{"compound": "MgDy", "space_group": "#221", "method": "LDA (VWN)", "magnetization M [μ_B/atom]": 2.4}
{"compound": "FeCo3", "space_group": "#123", "system": "Ni_Co defect (next to 12 Co), 1/24 substitution", "method": "r2SCAN", "substitutional energy [eV]": 0.1}
{"compound": "MgZnTe2", "space_group": "Cm", "method": "PBEsol", "remark": "doubtful", "static relative permittivity": 10}
{"compound": "3R-tungsten disulphide", "system": "2D sheet, number of layers: 2", "method": "optB88-vdW", "remark": "doubtful", "EA [eV]": 4.1}
{"compound": "InGaSe2", "space_group": "#156", "system": "2D sheet, 1-layer-thick film", "method": "HSE06@PBE", "calculated Eg (direct) [eV]": 2.425}
{"compound": "PdNiSi2", "space_group": "#4", "method": "PBEsol", "mean atomic volume [A^3/atom]": 13}
{"compound": "beta-cobalt monoaluminide", "system": "(110) surface, 10.0 Å thin film", "method": "PBE", "work function [eV]": 4.7}
{"compound": "hcp copper", "system": "(10-11) surface, 5.9 Å thin film", "method": "PBE", "work function [eV]": 4.6, "experiment": "Cu (Fm-3m): work function 4.5 eV (approximate value)"}